Simulation summary

InNaO8Se2 (space group C2/m) by DFT (r2SCAN) -> electron mass (along b) 0.38 m_e, electron mass (at 4° from the normal to the bc plane) 0.56 m_e, electron mass (at 4° from c) 0.75 m_e